First-principles data

At the harmonic transition-state theory on rev-vdW-DF2 level, the reaction cyclo[CH(O)CH2CH2CHCHCH2CH2CH]* → cod* + O* on Rh(100) (cod: 1,5-cyclooctadiene) (remark: this method missed its lab check on barriers) shows a log10 k_fwd (s⁻¹) at 200 °C of 4.8, a log10 k_fwd (s⁻¹) at 300 °C of 6.4, a log10 k_fwd (s⁻¹) at 400 °C of 7.5 and a log10 of the reverse rate constant in s⁻¹ at 300 °C, per site at unit coverages of 1.7. According to harmonic transition-state theory on optB88-vdW//rev-vdW-DF2, H abstraction from adsorbed SiH2OC(CF3)(CHC(CF3)(O)), giving SiHOC(CF3)(CHC(CF3)(O))* + H*, on Ir(100) (remark: the same calculation in rev-vdW-DF2 missed its lab check on barriers; no saddle was found on the path) has a log10 k_fwd (s⁻¹) at 200 °C of 12.5, a log10 k_fwd (s⁻¹) at 300 °C of 12.8, a log10 k_fwd (s⁻¹) at 400 °C of 12.9 and a log10 of the reverse rate constant in s⁻¹ at 300 °C, per site at unit coverages of 2.4. At the harmonic transition-state theory on RPBE//rev-vdW-DF2 level, the reaction chd* → cyclo[CH2CHCHCHCHCH]* + H* on Mo(110) precovered with 2.3 (EtCp) per nm² (1.75 nm² cell, chd: 1,3-cyclohexadiene) (remark: may be too fast, as any rise to the separated fragments isn't counted; the reactant is unbound in this method, so this means little) shows a log10 k_fwd (s⁻¹) at 200 °C of 11.8, a log10 k_fwd (s⁻¹) at 300 °C of 12.1 and a log10 k_fwd (s⁻¹) at 400 °C of 12.3. At the harmonic transition-state theory on RPBE//rev-vdW-DF2 level, the reaction Ru(EtCp)(dmpd)* → Ru(cyclo[C(CH2CH3)CCHCHCH])(dmpd)* + H* on Ru(10-15) precovered with 5.9 NH per nm² (1.69 nm² cell, dmpd: 2,4-dimethylpentadienyl) (remark: the layer rearranges into a higher form than its reference, and a lower one may exist; the search may have missed a lower arrangement of the layer; may be too fast, as any rise to the separated fragments isn't counted; the reactant is unbound in this method, so this means little) shows a log10 k_fwd (s⁻¹) at 200 °C of -4.6, a log10 k_fwd (s⁻¹) at 300 °C of -1.6 and a log10 k_fwd (s⁻¹) at 400 °C of 0.5.